Calculated properties

compound, symmetry, theory, isotropic shear modulus μ (Hill approximation) [GPa], Young's modulus (Voigt–Reuss–Hill average) [GPa]
yttrium scandium indium nitride YSc2In2N5, Cm, MACE-MPA-0 (machine-learned potential), 105.7, 261.3